Simulation summary

CaPt2AuO6 (C2/m, No. 12), S_O (3-fold site), sublattice concentration 1/18 by r2SCAN => DOS within ~0.4 eV of EF 0.236 states/eV per atom
RhPt5Zn6 (P2/m, No. 10), neutral V_Zn (next to 7 Pt, 1 Rh and 4 Zn), 24-atom supercell by PBEsol => DOS within ~0.4 eV of EF 0.340 states/eV per atom
La2FeZnC (P4/mmm, No. 123), Ga_Zn, sublattice concentration 1/6 by PBEsol (remark: doubtful: the cells may be in different spin or electronic states, so their differences needn't come from the stated change) => DOS within ~0.4 eV of EF 0.708 states/eV per atom, total spin magnetic moment of the cell 0.172 μB, largest single-site spin moment (m_max) 0.922 μB
L12 TiAl3, Ru_Ti, doped with 11.1% ruthenium by PBEsol => DOS within ~0.4 eV of EF 0.544 states/eV per atom
W2Rh3Zn (P4/mmm), neutral W-on-Zn antisite, 24-atom cell by SOGGA => DOS within ~0.4 eV of EF 0.505 states/eV per atom
CoAgCu4 (P4mm, No. 99) by r2SCAN => DOS within ~0.4 eV of EF 0.452 states/eV per atom, spin polarisation of the electronic states near the Fermi level -35.99 %, largest single-site spin moment (m_max) 1.911 μB
Mg5Y (R32, No. 155), neutral V_Mg (next to 10 Mg and 2 Y), 24-atom supercell by r2SCAN => DOS within ~0.4 eV of EF 0.587 states/eV per atom
AuCu4In (F-43m, No. 216), Ge_In, sublattice concentration 1/4 by vdW-DF3-opt1 => DOS within ~0.4 eV of EF 0.353 states/eV per atom
Mg11YCu (C2/m), Li substituting for Mg (next to 1 Cu, 9 Mg and 2 Y), 9.09% Li by r²SCAN+D3(BJ)-ATM => DOS within ~0.4 eV of EF 0.468 states/eV per atom
Ti6MoCo5 (C2/m), Ir substituting for Co (site 2 of 3), 1 in 15 by MS1 (remark: doubtful: the cells may be in different spin or electronic states, so their differences needn't come from the stated change) => DOS within ~0.4 eV of EF 0.552 states/eV per atom, total spin magnetic moment of the cell 9.476 μB
A15 Ti3Sb by PBEsol => DOS within ~0.4 eV of EF 1.476 states/eV per atom
ZrPd6Zn (P4/mmm, No. 123) by optB88-vdW => DOS within ~0.4 eV of EF 0.615 states/eV per atom
Si5CGe4 (P1, No. 1), Sb_Ge (site 4 of 4), sublattice concentration 1/12 by rMS-RPBEl => DOS within ~0.4 eV of EF 0.097 states/eV per atom
Mg14SiSb (P-6m2, No. 187) by PBEsol => DOS within ~0.4 eV of EF 0.372 states/eV per atom
G-phase Ti6Co7Al16, Ru_Co (site 1 of 2), sublattice concentration 1/7 by optB88-vdW => DOS within ~0.4 eV of EF 0.775 states/eV per atom, spin polarisation of the electronic states near the Fermi level -4.46 %, total spin magnetic moment of the cell 1.563 μB, largest single-site spin moment (m_max) 0.140 μB
NiAl2O4 (Fd-3m), Sn substituting for Al, 1 in 16 by PBEsol+SOC => DOS within ~0.4 eV of EF 0.408 states/eV per atom, total spin magnetic moment of the cell 14.96 μB, largest single-site spin moment (m_max) 1.525 μB, largest single-atom μ_orb (magnitude) 0.217 μB
BaMnGa2Ge (P2/m, No. 10), Cd_Ga, sublattice concentration 1/12 by TASK => DOS within ~0.4 eV of EF 0.351 states/eV per atom
HfTi7C2N2 (Pmm2, No. 25) by r2SCAN => DOS within ~0.4 eV of EF 0.528 states/eV per atom
Hf3TaNb3C7 (Cm, No. 8), neutral V_C (site 7 of 7), 42-atom supercell by rVV10 => DOS within ~0.4 eV of EF 0.271 states/eV per atom
TiAl3-type Pd3In (I4/mmm, No. 139), Ni_In, sublattice concentration 1/8 by HSE06 => DOS within ~0.4 eV of EF 0.360 states/eV per atom, spin polarisation of the electronic states near the Fermi level -4.31 %, total spin magnetic moment of the cell 1.142 μB, largest single-site spin moment (m_max) 1.086 μB
MgZr2In5 (Pbam, No. 55), Pb_In (site 2 of 3), sublattice concentration 1/20 by r²SCAN+rVV10 => DOS within ~0.4 eV of EF 0.423 states/eV per atom
Zr4V3N7 (R3m), Sc substituting for Zr (site 2 of 4), 25% Sc by LDA => DOS within ~0.4 eV of EF 0.529 states/eV per atom
BaNiGe (Pnma, No. 62), Sb_Ge, sublattice concentration 1/8 by HISS => DOS within ~0.4 eV of EF 0.329 states/eV per atom
La6Al2O (Fm-3m, No. 225), neutral La_i, 36-atom supercell by PBEsol => DOS within ~0.4 eV of EF 1.054 states/eV per atom